wurtzite zinc(II) oxide, sodium-indium pair (Na(Zn)–In(Zn)), ground-state configuration in each charge state | r2SCAN (remark: not checked against measurements) | P_min (q = 0), lowest principal value of the elastic dipole tensor Pij (P > 0 for expansion): 9.0 eV | median of the three elastic dipole tensor eigenvalues for the defect with charge 0 (positive when the crystal tends to expand): 11.9 eV | largest eigenvalue of the defect force-dipole tensor at charge 0 (positive when the defect expands the lattice): 12.1 eV